With DD-r2SCANH, we obtain for Ba2LuAgO4 in No. 123 a calculated band gap of 3.62 eV. Calculations on Fr2CdTe2 in Ibam (on the lattice of Fr2ZnTe2) with DD-PBE0 yield a calculated band gap of 2.91 eV.